Calculated properties

formula & space group & system & theory & remark & result \\
\hline
K2MnI2Cl4 & I4/mmm & - & HSE06 & - & computed energy gap 0.48 eV \\
Se2 Si1 & P2$_1$/c & Ag dopant on a Si site (site 1 of 2), dopant: Ag, 12.5% & r2SCAN+D3(BJ) & - & ⟨d⟩ from the doped site to its 4 NNs 2.761 angstrom; relative change in volume per atom 0.238 % \\
Al1 Ni4 (1 0 0) surface & Imma & thickness t = 7.6 Å & EAM (force field) & - & surface energy γ 1.91 J/m^2 \\
Co1 Pd1 Sn2 (10$\bar{1}$0) surface & P$\bar{3}$m1 & thickness t = 3.4 Å & PBEsol & - & electron work function 4.41 eV \\
Ga2 Te5 & - & 2D sheet & N12 & - & ionisation energy 4.65 eV \\
Ag1 Ni4 Pd1 Sn8 & C2/m & - & HISS & - & V/N 19.0 Å³/atom \\
Cs2 F6 Sn1 & Fm$\bar{3}$m & - & SevenNet-0 (machine-learned potential) & - & Hill shear modulus 4.98 GPa; Young's modulus (Voigt–Reuss–Hill average) 13.09 GPa; C$_{11}$ 18.26 GPa; C$_{12}$ 8.36 GPa; C$_{44}$ 5.01 GPa; ν (Hill average) 0.313 \\
Y3AgZn2 & P4/mmm & (110) surface, 10.0 Å film & r2SCAN+D3(BJ) & - & DOS within ~0.2 eV of E$_F$ 0.867 states/eV per atom \\
Ag1 Au4 Ni1 & P4/mmm & neutral He interstitial, 24-atom simulation cell, with respect to the elemental phases & r2SCAN-L & doubtful: it includes the strain energy of another functional's geometry & energy of formation 3.56 eV \\
Ba5 La3 S8 & R$\bar{3}$m & Se dopant on a S site (next to 4 Ba and 2 La), 1 of 16 replaced & BLYP & doubtful: it includes the strain energy of another functional's geometry & ΔE$_{sub}$ 0.27 eV \\
Co3 Ni3 W2 (10$\bar{1}$0) surface & R32 & thickness t = 5.8 Å & WC & - & magnetic moment 0.39 μB per atom \\
wurtzite-stannite MgCu$_2$SiS$_4$ & - & Cr dopant on a Si site, 1 of 4 replaced & r2SCAN & - & lattice parameter a 7.555 angstrom; unit cell dimension b 6.417 angstrom; lattice constant c 6.178 angstrom; ⟨d⟩ from the doped site to its 4 NNs 2.222 angstrom; relative change in volume per atom 0.811 % \\
Nb2 Si6 Ti1 & C222 & - & HSE06 & doubtful: it includes the strain energy of another functional's geometry & ΔE$_f$ -0.62 eV atom⁻¹ \\
BaTi4O6 & P4/mmm & neutral O vacancy (4-fold site), 33-atom cell, from the pure elements & SevenNet-0 (machine-learned potential) & - & energy of formation 5.52 eV \\
MgYPd5P2 & P4/mmm & - & WC & - & DOS within ~0.4 eV of E$_F$ 0.268 states/eV per atom \\
C1 Sb1 Ti6 & R$\bar{3}$ & Ge dopant on a Sb site, 1 of 4 replaced & r2SCAN+SOC & - & DOS within ~0.4 eV of E$_F$ 0.719 states/eV per atom \\